Computed values

Q: What does r2SCAN give for Ca₂Pd₂Cd intermetallic (space group Immm, No. 71)?
A: The G is 25 GPa and the Young's modulus is 66 GPa.

Task: estimate the r2SCAN result for ScPd5Sn (space group P4/mmm).
Answer: G 56 GPa and Young's modulus 148 GPa

Q: What does r2SCAN give for M'-ErTaO₄?
A: The G is 79 GPa and the Young's modulus is 203 GPa.

Q: What does r2SCAN give for CaLaMgNbO₆ (space group Pc, No. 7) (non-spin-polarized)?
A: The G is 82.2 GPa and the Young's modulus is 209 GPa.

Q: What does r2SCAN give for chromium gallium nitride (Cr₂GaN) (space group P6₃/mmc, No. 194)?
A: The G is 111 GPa and the Young's modulus is 268 GPa.

Q: What does r2SCAN give for Zr₂FeCo₃ intermetallic (space group R3̄m, No. 166)?
A: The G is 61 GPa and the Young's modulus is 161 GPa.

Task: estimate the r2SCAN+rVV10 result for Sc₄Bi₃ intermetallic (space group I4̄3d, No. 220).
Answer: G 35 GPa and Young's modulus 90 GPa

Q: What does r2SCAN+rVV10 give for ordered Cd₀.₅Zn₀.₅SiP₂ (space group I4̄, No. 82)?
A: The G is 50 GPa and the Young's modulus is 126 GPa.

Q: What does r2SCAN+rVV10 give for Bi₄Sb₂S₉ (space group C2/c, No. 15)?
A: The G is 9 GPa and the Young's modulus is 23 GPa.

Q: What does r2SCAN give for B11 ZrAg (space group P4/nmm, No. 129)?
A: The G is 51 GPa and the Young's modulus is 132 GPa.

Q: What does r2SCAN+rVV10 give for In₂SbSe (space group I4₁/amd, No. 141)?
A: The G is 32 GPa and the Young's modulus is 82 GPa.

Q: What does r2SCAN give for half-Heusler LiInSn (space group F4̄3m, No. 216)?
A: The G is 24 GPa and the Young's modulus is 59 GPa.